Simulation summary

According to GAM, tetragonal Ti5Te4 [I4/m] (ε = -3% along [110], all other strain components zero) has an average DOS within approximately ±0.2 eV of the Fermi level of 0.762 states/eV per atom.
According to optB88-vdW, orthorhombic Ca3Y [Cmmm] (external pressure of 8 GPa) has an average DOS within approximately ±0.2 eV of the Fermi level of 1.385 states/eV per atom and an average Fermi velocity of 1.750 10⁵ m/s.
At the DFT (r2SCAN) level, monoclinic TlGeTe3 [P21/m] (external pressure of 1 GPa) (remark: doubtful: the cells may differ in a second way, such as a distortion that only some of them made, so their differences needn't come from the stated change) shows an average DOS within approximately ±0.2 eV of the Fermi level of 0.376 states/eV per atom.
At the DFT (r2SCAN) level, cubic PtNiAl2 [Fm-3m] shows an average DOS within approximately ±0.2 eV of the Fermi level of 0.372 states/eV per atom, an average Fermi velocity of 8.250 10⁵ m/s, a G_Hill of 52.68 GPa, an isotropic Young's modulus in the Voigt–Reuss–Hill (VRH) scheme of 144.9 GPa, an elastic stiffness constant C11 of 216.4 GPa and an elastic stiffness constant C12 of 182.6 GPa.